Calculated properties

AgCuSn (space group #216), Pb replacing Ag, 1 in every 8 substituted by optB88-vdW => DOS near E<sub>F</sub> (about ±0.4 eV) 0.360 states/eV per atom